Computed values

compound  space group  system  functional  remark  result
BaCa2S3  Immm  -  MS1  -  cell volume per atom 28.2 Å³/atom
rhombohedral CdIn2O6Zn2  R3m  under biaxial strain of +1.5% in the (11-20) plane  hybrid DFT (HSE06)  without LO-TO splitting  top zone-centre optical mode 684 cm^-1